Calculated properties

(111)-oriented cubic Al2 O1 Sc6 surface [Fm-3m, No. 225], slab thickness = 15.2 Å
functional: HSE06
calculated band gap: 0.0 eV

(010)-oriented orthorhombic Pd1 Sc1 surface [Cmcm, No. 63], slab thickness = 9.8 Å
functional: r2SCAN
surface energy: 1.2 J/m²

(010)-oriented monoclinic Cd1 Cl2 O1 Pb1 surface [P2_1/c, No. 14], slab thickness = 6.0 Å
functional: r2SCAN
electron affinity: 3.3 eV

cubic Ga3 Y1 [Pm-3m, No. 221]
functional: r2SCAN
remark: doubtful
density of states within about 0.4 eV of the Fermi level: 0.330 states/eV per atom

(11-20)-oriented trigonal N1 O2 Ti6 surface [P-31m, No. 162], slab thickness = 7.7 Å
functional: PBEsol
work function: 3.4 eV

(100)-oriented tetragonal Al5 Co2 Ni1 surface [I4mm, No. 107], slab thickness = 7.9 Å
functional: v2-sregTM
work function: 4.6 eV

hexagonal Ca1 Y3 [P-6m2, No. 187], Zr_Y center (next to 12 Y), 1 in every 27 substituted
functional: r²SCAN+D3(BJ)-ATM
density of states within about 0.4 eV of the Fermi level: 1.552 states/eV per atom

CaFeNiSi2 [I-4m2], Mo substituting for Fe, 1 in 5
functional: mBEEF
density of states within about 0.4 eV of the Fermi level: 0.465 states/eV per atom

(11-20)-oriented trigonal Cl2 I1 K3 surface [P-3m1, No. 164], slab thickness = 9.2 Å
functional: HSE06
calculated smallest direct gap: 4.561 eV

trigonal Al2 Ir3 Mn1 [P-3m1, No. 164], Ge_Al center, 1 in every 12 substituted
functional: PBEsol+DMFT
largest lasting moment of a d shell in the paramagnet: 3.767 μB
largest instantaneous moment of a d shell: 3.897 μB

(11-20)-oriented rhombohedral Cu1 Ni3 surface [R-3m, No. 166], slab thickness = 4.9 Å
functional: r2SCAN
work function: 4.3 eV

MgSnSb2 [I-42d]
functional: MACE-MPA-0 (machine-learned potential)
shear modulus (Hill average): 11.04 GPa
Young's modulus (Hill average): 30.54 GPa
elastic constant C11: 53.73 GPa
elastic constant C12: 38.18 GPa
elastic constant C13: 39.19 GPa
elastic constant C33: 52.43 GPa

monoclinic Ba1 Li2 S1 Se3 Si1 [Cm, No. 8], Cl_S center, 1 in every 8 substituted
functional: HSE06
lattice constant a: 8.363 Å
lattice constant b: 9.737 Å
lattice constant c: 6.371 Å
change in volume per atom: 0.714 %

tetragonal In1 Np2 Pt2 [P4/mbm, No. 127]
functional: PBEsol
lattice constant a: 7.626 Å
lattice constant c: 3.640 Å
density: 15.36 g/cm³
mean distance to the nearest neighbour: 2.843 Å
shortest distance between two atoms: 2.810 Å

(100)-oriented orthorhombic Ge1 Hf1 Mo1 surface [Pnma, No. 62], slab thickness = 13.9 Å
functional: rMS-RPBEl
work function: 3.0 eV

(110)-oriented orthorhombic Rh2 Sn1 surface [Pnma, No. 62], slab thickness = 8.4 Å
functional: HSE12
calculated band gap: 0.0 eV